r2SCAN+rVV10 predicts that Ba2Sc2Si2O in I4/mmm has a monolayer thickness excluding van der Waals radii of 5.94 Å, a lattice strain on going from bulk to free-standing monolayer of -0.8 %, a basal spacing of the crystal of 8.66 Å and a shortest distance between atoms in adjacent layers of 3.86 Å.
r2SCAN+rVV10 gives BaS2F10 in C2/c a monolayer thickness excluding van der Waals radii of 6.43 Å, a basal spacing of the crystal of 7.88 Å and a shortest distance between atoms in adjacent layers of 2.82 Å.
r2SCAN+U+rVV10 gives TiBr2F in Immm a monolayer thickness excluding van der Waals radii of 3.65 Å, a basal spacing of the crystal of 6.42 Å and a shortest distance between atoms in adjacent layers of 3.88 Å.
r2SCAN+rVV10 gives YPSe3S in P-1 a monolayer thickness excluding van der Waals radii of 5.56 Å, a basal spacing of the crystal of 7.02 Å and a shortest distance between atoms in adjacent layers of 3.65 Å.
r2SCAN+rVV10 gives ZrSnSe4 in Imm2 a monolayer thickness excluding van der Waals radii of 4.39 Å, a basal spacing of the crystal of 7.45 Å and a shortest distance between atoms in adjacent layers of 3.80 Å.
r2SCAN+rVV10 gives CH2HgN5 in P21/c a monolayer thickness excluding van der Waals radii of 0.24 Å, a basal spacing of the crystal of 3.05 Å and a shortest distance between atoms in adjacent layers of 2.86 Å.
r2SCAN+rVV10 predicts that Cs4PaO4 in C2/m has a monolayer thickness excluding van der Waals radii of 7.24 Å, a basal spacing of the crystal of 11.58 Å and a shortest distance between atoms in adjacent layers of 5.64 Å.
r2SCAN+rVV10 gives Sr3ZnGa in Cmcm a monolayer thickness excluding van der Waals radii of 7.45 Å, a basal spacing of the crystal of 10.96 Å and a shortest distance between atoms in adjacent layers of 4.43 Å.
r2SCAN+rVV10 gives Ti2SbS6 in C2/m a monolayer thickness excluding van der Waals radii of 2.91 Å, a lattice strain on going from bulk to free-standing monolayer of 0.0 %, a basal spacing of the crystal of 5.94 Å and a shortest distance between atoms in adjacent layers of 3.47 Å.
r2SCAN+rVV10 predicts that Sb2Se2S in R3m has a monolayer thickness excluding van der Waals radii of 6.77 Å, a lattice strain on going from bulk to free-standing monolayer of -0.3 %, a basal spacing of the crystal of 9.54 Å and a shortest distance between atoms in adjacent layers of 3.62 Å.
r2SCAN+rVV10 gives BaSr2Zn2Si2 in R-3m a monolayer thickness excluding van der Waals radii of 9.09 Å, a lattice strain on going from bulk to free-standing monolayer of 0.4 %, a basal spacing of the crystal of 13.03 Å and a shortest distance between atoms in adjacent layers of 4.54 Å.
r2SCAN+rVV10 predicts that NiMnS4 in C2/m has a monolayer thickness excluding van der Waals radii of 2.57 Å, a basal spacing of the crystal of 5.36 Å and a shortest distance between atoms in adjacent layers of 3.40 Å.
r2SCAN+rVV10 predicts that InOBr in Pmmn has a monolayer thickness excluding van der Waals radii of 5.89 Å, a lattice strain on going from bulk to free-standing monolayer of 0.0 %, a basal spacing of the crystal of 8.66 Å and a shortest distance between atoms in adjacent layers of 3.88 Å.
r2SCAN+rVV10 predicts that PtAuTe3 in P21/m has a monolayer thickness excluding van der Waals radii of 6.49 Å, a basal spacing of the crystal of 9.22 Å and a shortest distance between atoms in adjacent layers of 3.56 Å.
r2SCAN+rVV10 gives CrNbS5 in P21/m a monolayer thickness excluding van der Waals radii of 7.27 Å, a basal spacing of the crystal of 7.79 Å and a shortest distance between atoms in adjacent layers of 3.10 Å.
r2SCAN+rVV10 gives PtPSe4 in C2/m a monolayer thickness excluding van der Waals radii of 2.88 Å, a basal spacing of the crystal of 5.89 Å and a shortest distance between atoms in adjacent layers of 3.61 Å.